DFT results

amorphous SiO2 with 4.1×10¹⁴ OH/cm², reaction O-Si(nPr)(OMe)2* + H2O → O-Si(nPr)(OH)(OMe)* + MeOH (co-reactant's ligand exchange; following O-H* + Si(nPr)(OMe)3 → O-Si(nPr)(OMe)2* + MeOH; the grafted Si is bonded to one O of the surface), surface supercell of 1.45 nm²
functional: ωB97M-V//r2SCAN+rVV10
remark: r2SCAN+rVV10 missed its lab check on barriers; one patch of a glass that a learned potential made
activation energy from the adsorbed state: 1.08 eV
TS energy vs. separated reactants: 0.75 eV
activation energy of the reverse reaction starting from the adsorbed products: 0.90 eV
ΔE‡_overall, largest rise from any state to a subsequent one, desorption step included: 1.08 eV